Formula  Symmetry  Method  Remark  Formation energy [eV per atom]
Pt5Zn  C2/m  BEEF-vdW  doubtful: it includes the strain energy of another functional's geometry  -0.19